ilmenite sodium antimonate; DD-RSH-CAM with spin-orbit coupling; calculated excess of the least direct gap over the band gap by DD-RSH-CAM: 0.11 eV
Ba3SiO (Pnma); HSE; calculated least direct gap: 0.60 eV